We ran RPBE//r²SCAN+rVV10 on the reaction O-H* + O-Ru(EtCp)* → (O)2Ru* + EtCpH (later ligand exchange; following O-H* + Ru(EtCp)(dmpd) → O-Ru(EtCp)* + Hdmpd; the grafted Ru is bonded to one O and one OH of the surface; dmpd = 2,4-dimethylpentadienyl) on amorphous SiO$_{2}$ surface with an OH density of 4.1 nm⁻² (periodic surface cell, 1.45 nm²) (remark: not checked against measurements; one patch of a glass that a learned potential made) and found that its reaction energy to separated products at the most favorable site found is 3.20 eV.